MgGeSb2 in I-42d, Sb on Ge's site / r2SCAN+rVV10 with HSE06 band edges / transition level above valence band (+1/0): 0.77 eV / transition level below conduction band (+1/0): 0.22 eV / transition level above valence band (0/-1): 0.83 eV / transition level below conduction band (0/-1): 0.16 eV
Sb2S3 in C2/m, interstitial S / r2SCAN+rVV10 with HSE06 band edges (remark: further charges may be stable) / transition level above valence band (+2/0): 0.58 eV / transition level below conduction band (+2/0): 1.19 eV / transition level above valence band (0/-2): 0.73 eV / transition level below conduction band (0/-2): 1.04 eV
ordered Mg0.25Zn0.75O in #31, substitutional Al impurity at the Mg site / DFT-HSE06 / transition level above valence band (+1/0): 3.15 eV / transition level below conduction band (+1/0): 0.06 eV
Tb2S3 in #62, missing S atom, 4c lattice site at (0.27, 0.25, 0.2) in reduced coordinates / DFT-HSE06 (remark: further charges may be stable; 4f levels left out) / transition level above valence band (+2/+1): 1.24 eV / transition level below conduction band (+2/+1): 0.08 eV / transition level above valence band (+1/0): 1.30 eV / transition level below conduction band (+1/0): 0.02 eV